{"compound": "molybdenum (110) surface (bcc) with one chemisorbed or physisorbed ruthenium atom per cell", "system": "112 Å² surface cell", "method": "PBEsol + Boltzmann transport", "remark": "the same calculation in r2SCAN missed its lab check", "fraction of drift momentum lost in surface scattering, 1 - p (0 if specular)": 0.399, "current-direction-averaged slope of film resistivity versus inverse thickness per surface, thick-film limit [μΩ cm nm]": 4.09, "thickness-normalized surface resistivity contribution, Δρ·t per surface, thick film, [001] current direction [μΩ cm nm]": 4.68, "thickness-normalized surface resistivity contribution, Δρ·t per surface, thick film, [1-10] current direction [μΩ cm nm]": 3.50, "σ_diff per defect [Å²]": 32.7, "increase in ρt over the clean surface, normalized to 1 defect per nm² [μΩ cm nm]": 3.35}